Calculated properties

- gas-phase protolysis MoHCp2(OH) + H2O → MoCp2(OH)2 + H2: PBE0-D3(BJ)//ωB97X-D3(BJ) (remark: the same calculation in ωB97M-V missed its lab check on activation energies) enthalpy of activation at 298 K (singlet pathway, from separated reactants) 183.5 kJ/mol
- homogeneous gas reaction Si(CH<sub>3</sub>)<sub>4</sub> + O → Si(CH<sub>2</sub>)(CH<sub>3</sub>)<sub>3</sub> + OH (abstraction by O): PW6B95-D3(BJ)//ωB97X-D3(BJ) (remark: the same calculation in ωB97M-V missed its lab check on activation energies) enthalpy of activation at 298 K (triplet pathway, from separated reactants) 6.4 kJ/mol
- protonolysis of SiI(CH<sub>3</sub>)<sub>2</sub>(N(CH<sub>3</sub>)<sub>2</sub>) by HI in the gas phase, yielding SiI<sub>2</sub>(CH<sub>3</sub>)(N(CH<sub>3</sub>)<sub>2</sub>) and CH<sub>4</sub>: PW6B95-D3(BJ)//ωB97X-D3(BJ) (remark: the same calculation in ωB97M-V missed its lab check on activation energies) enthalpy of activation at 298 K (singlet pathway, from separated reactants) 155.7 kJ/mol
- the gas-phase addition MoO2Cl2 + HF → MoO(OH)Cl2F: ωB97M-V//ωB97X-D3(BJ) (remark: not checked against measurements) enthalpy of activation at 298 K (singlet pathway, from separated reactants) 56.4 kJ/mol
- gas-phase reaction Mo((CH3)3CN)2(N(CH3)2)2 + SiH3OH → Mo((CH3)3CNH)((CH3)3CN)(N(CH3)2)2(OSiH3), second reactant: a molecular model of a lone silanol, in its smallest model; surface modeled: silica: PW6B95-D3(BJ)//ωB97X-D3(BJ) (remark: not checked against measurements) enthalpy of activation at 298 K (singlet pathway, from separated reactants) 14.0 kJ/mol
- gas-phase abstraction Ir(Me-amd)(CO)<sub>2</sub> + H → Ir(CH<sub>3</sub>NC(CH<sub>2</sub>)NCH<sub>3</sub>)(CO)<sub>2</sub> + H<sub>2</sub>, Me-amd: N,N'-dimethylacetamidinate: PBE0-D3(BJ)//ωB97X-D3(BJ) (remark: the same calculation in ωB97M-V missed its lab check on activation energies) 298 K activation enthalpy for the doublet channel measured from the separated-reactant asymptote 18.1 kJ/mol
- gas-phase protolysis MoHCp(CO)3 + N2H4 → MoH(NH2NH)(CO)3 + CpH: PBE0-D3(BJ)//ωB97X-D3(BJ) (remark: the same calculation in ωB97M-V missed its lab check on activation energies; the saddle lies below the separated products) enthalpy of activation at 298 K (singlet pathway, from separated reactants) 113.4 kJ/mol
- homogeneous gas-phase protolytic reaction between Ta(CH<sub>3</sub>)<sub>3</sub>Cl<sub>2</sub> and HBr producing Ta(CH<sub>3</sub>)<sub>2</sub>BrCl<sub>2</sub> and CH<sub>4</sub>: ωB97M-V//ωB97X-D3(BJ) (remark: this method missed its lab check on activation energies) enthalpy of activation at 298 K (singlet pathway, from separated reactants) 28.9 kJ/mol
- gas-phase Al(CH<sub>3</sub>CH(CH<sub>3</sub>)O)(CH<sub>3</sub>)<sub>2</sub> + HI → Al(CH<sub>3</sub>CH(CH<sub>3</sub>)O)(CH<sub>3</sub>)I + CH<sub>4</sub>: ωB97M-V//ωB97X-D3(BJ) (remark: this method missed its lab check on activation energies) enthalpy of activation at 298 K (singlet pathway, from separated reactants) 17.4 kJ/mol
- homogeneous gas-phase protolytic reaction between ReCl<sub>5</sub> and N<sub>2</sub>H<sub>4</sub> producing Re(NH<sub>2</sub>NH)Cl<sub>4</sub> and HCl: CCSD(T)//ωB97X-D3(BJ) (remark: the same calculation in ωB97M-V missed its lab check on activation energies; strong spin-orbit coupling is left out; its basis overbinds saddles with such heavy atoms, so the barrier is probably too low) enthalpy of activation at 298 K (triplet pathway, from separated reactants) -57.7 kJ/mol
- the gas-phase protolysis SiHI2NH2 + NH3 → SiI2(NH2)2 + H2: PW6B95-D3(BJ)//ωB97X-D3(BJ) (remark: the same calculation in ωB97M-V missed its lab check on activation energies) enthalpy of activation at 298 K (singlet pathway, from separated reactants) 122.1 kJ/mol